crystal & case & theory & remark & result \\
\hline
OH-terminated amorphous SiO2 (4.1 OH nm⁻²) & reaction O-H* + MoO2Cl2 → O-MoO2Cl* + HCl at a full inhibitor layer of tris(dimethylamino)(methyl)silane (bound by SiMe(NMe2)3 + H* → SiC5H15N2* + C2H7N; 1.4 per nm²), 1.45 nm² cell, gas at 10 Pa & transition-state theory on HSE06-D3(BJ)//r2SCAN+rVV10 & not checked against measurements; one patch of a glass that a learned potential made; the slab has a lower form; with estimated vibrations & Arrhenius parameter E_a for the rate constant from the adsorbed state at 400 °C 0.70 eV; log10(k/s⁻¹) from the adsorbed state at 400 °C 8.0; log10(k_rev/s⁻¹) at 400 °C 12.3; log10 of the reaction probability at 400 °C -5.2 \\
bare Ru(0001) & reaction Hf(NMe2)4 → C8H23HfN4* + H* (by C-H scission; Hf(NMe2)4 = tetrakis(dimethylamido)hafnium) at a full inhibitor layer of CF3COOH (bound by CF3COOH → C2O2F3* + ½ H2; 6.3 per nm²), 1.57 nm² cell, gas at 10 Pa & transition-state theory on rev-vdW-DF2//r2SCAN+rVV10 & not checked against measurements; a higher saddle may lie on the way; other bonds change too; the adsorbed precursor is ionized, so this holds only at about one per cell; the inhibitors move aside, over an unknown barrier; with estimated vibrations & Arrhenius parameter E_a for the rate constant from the adsorbed state at 250 °C 3.30 eV; log10(k/s⁻¹) from the adsorbed state at 250 °C -23.2 \\
amorphous Si3N4 with 4.3 NH2 and 4.3 NH per 100 Å² of surface & reaction toluidine → C7H8N* + H* (by N-H scission, opening one of the surface's Si-N bonds; toluidine = p-toluidine), 1.16 nm² cell, gas at 10 Pa & transition-state theory on optB88-vdW//r2SCAN+rVV10 & r2SCAN+rVV10 missed its lab check on sticking probabilities; its edge-sharing tetrahedra may be unusually reactive; one patch of a glass that a learned potential made; the slab has a lower form & Arrhenius parameter E_a for the rate constant from the adsorbed state at 250 °C 1.53 eV; log10(k/s⁻¹) from the adsorbed state at 250 °C -2.8; log10(k_rev/s⁻¹) at 250 °C -5.4; log10 of the reaction probability at 250 °C -12.3 \\